Within rVV10, monoclinic TaMoS$_{4}$ in Pc is found to have a mean density of states in a window of roughly ±0.4 eV centred on E$_{F}$ of 0.502 states/eV per atom, a Voigt–Reuss–Hill shear modulus of 32.82 GPa, a Young's modulus E in the Hill approximation of 82.34 GPa and a Poisson's ratio (Hill) of 0.254.
A neutral Al vacancy (site 2 of 2) in cubic ordered FeGa$_{0.5}$Al$_{0.5}$ in Pm-3m (32-atom supercell) was studied in rMS-RPBEl (remark: doubtful), where its mean density of states in a window of roughly ±0.4 eV centred on E$_{F}$ equals 0.698 states/eV per atom, its spin polarization ratio near the Fermi energy equals -35.55 %, its total spin moment m$_{s}$ of the cell equals 12.17 Bohr magnetons and its maximum spin magnetic moment on a single atom equals 2.377 Bohr magnetons.
cubic TaZn$_{7}$ in Fm-3m was studied in AM05, where its mean density of states in a window of roughly ±0.4 eV centred on E$_{F}$ equals 0.338 states/eV per atom.
A neutral Te-on-Se antisite in Fr3TeSe in P-6 (30-atom cell, from the pure elements) was studied in PET-MAD-S 1.6 (machine-learned potential) (remark: doubtful: it relaxed to a cell whose proportions differ from the given one's by over 8%), where its formation energy equals -0.2 eV.
Within DFT (LDA), a Te atom occupying a Ge lattice site in half-Heusler TiPtGe in F-43m (with 12.5% tellurium) (remark: doubtful: the moment doesn't fit the electron count, so bands are partly filled on this k-mesh) is found to have a total spin moment m$_{s}$ of the cell of 0.816 Bohr magnetons and a maximum spin magnetic moment on a single atom of 0.096 Bohr magnetons.
Within rev-vdW-DF2, a (11-20)-oriented rhombohedral CuIrS$_{2}$ surface in R-3m (film thickness 3.6 Å) is found to have a vacuum work function of 4.9 eV.
rhombohedral YZrTiNi$_{9}$ in R3m was studied in DFT-PBEsol, where its longitudinal sound velocity v$_{l}$ (polycrystalline) equals 5.941 km s⁻¹, its aggregate shear-wave velocity V$_{S}$ equals 3.069 km s⁻¹ and its Debye characteristic temperature from elastic data equals 437.1 K.
A Zr atom occupying a Sc lattice site in cubic LaScNi$_{4}$ in F-43m (1 out of 4) was studied in DFT-r2SCAN, where its energy of substitution equals 0.6 eV.
Within GAM, Mn3Ga2Al in Cmmm is found to have a net magnetization of 1.5 μB per atom.
tetragonal ordered W$_{1.5}$Mo$_{0.5}$Cr in P4/mmm was studied in PBEsol+DMFT, where its largest local d moment surviving at long times in the paramagnet equals 0.142 Bohr magnetons, its maximum instantaneous local moment of a d shell equals 1.825 Bohr magnetons and its quasiparticle mass enhancement equals 1.123.
Within DFT-HSE06, triclinic ZnIn$_{2}$S$_{2}$Se$_{2}$ in P1 is found to have a theoretical maximum gap around the Fermi energy of 2.171 eV and a theoretical energy of the lowest unoccupied state relative to the highest occupied state of 2.171 eV.
Within DFT-HSE06, a (110)-oriented cubic ZrAuGa surface in F-43m (film thickness 4.4 Å) is found to have a valence band maximum below the vacuum level of 4.0 eV.